| crystal | symmetry | method | elastic Debye temperature [K] |
|---|---|---|---|
| Cd2Ge2PAs3 | C2 | PBEsol | 274.1 |
| orthorhombic NbRb3S2Te2 | Fmm2, no. 42 | PBEsol | 119.7 |